Computed values

Calculations on a Ge dopant on a Si site paired with an O dopant on a C site (Ge_Si–O_C) in 4H-SiC (space group No. 186) (minimum-energy configuration at every charge state) with hybrid DFT (HSE06) (remark: not checked against measurements) yield a change in charged-state formation energy at E_F = VBM, q = +1, hydrostatic ΔV/V = -1.5% of 79 meV, a change in charged-state formation energy at E_F = VBM, q = +1, hydrostatic ΔV/V = +1.5% of -78 meV, a formation enthalpy change of the defect in charge state +1 with -2% equibiaxial strain in the (001) plane, Fermi energy at the valence-band edge of 309 meV, a formation enthalpy change of the defect in charge state +1 with +2% equibiaxial strain in the (001) plane, Fermi energy at the valence-band edge of -192 meV, a strain-induced shift in formation energy for the lowest-energy defect orientation, uniaxial stress along [100], -1% strain, q = +1, E_F = E_VBM of 56 meV and a strain-induced shift in formation energy for the lowest-energy defect orientation, uniaxial stress along [100], +1% strain, q = +1, E_F = E_VBM of -53 meV. Calculations on a S dopant on an O site paired with a Zr dopant on a Hf site (S_O–Zr_Hf) in monoclinic HfO₂ (minimum-energy configuration at every charge state) with hybrid DFT (HSE06) (remark: not checked against measurements) yield a formation energy change ΔE_form of the defect in charge state 0 for a -1.5% hydrostatic change in cell volume of 77 meV, a formation energy change ΔE_form of the defect in charge state 0 for a +1.5% hydrostatic change in cell volume of -104 meV, a ΔE_form (-2% biaxial strain, (001) plane, q = 0) of 619 meV, a ΔE_form (+2% biaxial strain, (001) plane, q = 0) of -560 meV, a change in defect formation energy at -1% strain under uniaxial stress along [100], charge state 0 of 10 meV and a change in defect formation energy at +1% strain under uniaxial stress along [100], charge state 0 of -19 meV. With hybrid DFT (HSE06), we obtain for a Fe dopant on a Ga site paired with a Zr dopant on a Ga site (Fe_Ga–Zr_Ga) in β-Ga₂O₃ (space group No. 12) (minimum-energy configuration at every charge state) (remark: the supercell may bias an open shell's anisotropy; not checked against measurements) a change in charged-state formation energy at E_F = VBM, q = +1, hydrostatic ΔV/V = -1.5% of 172 meV, a change in charged-state formation energy at E_F = VBM, q = +1, hydrostatic ΔV/V = +1.5% of -168 meV, a formation enthalpy change of the defect in charge state +1 with -2% equibiaxial strain in the (001) plane, Fermi energy at the valence-band edge of 316 meV, a formation enthalpy change of the defect in charge state +1 with +2% equibiaxial strain in the (001) plane, Fermi energy at the valence-band edge of -224 meV, a ΔE^f (q = +1, E_F = E_v, σ ∥ [100], ε = -1%) of 32 meV and a ΔE^f (q = +1, E_F = E_v, σ ∥ [100], ε = +1%) of -29 meV. With hybrid DFT (HSE06), we obtain for a C dopant on a N site paired with a Mg dopant on a Si site (C_N–Mg_Si) in beta-Si₃N₄ (minimum-energy configuration at every charge state) (remark: the supercell may bias an open shell's anisotropy; not checked against measurements) a formation energy change ΔE_form of the defect in charge state 0 for a -1.5% hydrostatic change in cell volume of 222 meV, a formation energy change ΔE_form of the defect in charge state 0 for a +1.5% hydrostatic change in cell volume of -232 meV, a ΔE_form (-2% biaxial strain, (001) plane, q = 0) of 642 meV, a ΔE_form (+2% biaxial strain, (001) plane, q = 0) of -813 meV, an E_form(ε = -1%) − E_form(ε = 0), uniaxial σ ∥ [100], q = 0, lowest-energy orientation of 30 meV and an E_form(ε = +1%) − E_form(ε = 0), uniaxial σ ∥ [100], q = 0, lowest-energy orientation of -159 meV.